DFT results

Cu$_{2}$In$_{3}$Al (space group P4/mmm, No. 123) / r2SCAN / ρ 7.36 g/cc / energy relative to the most stable decomposition products 107 meV/atom / atomization energy per atom 3.11 eV per atom / DOS at the Fermi level 0.30 per eV per atom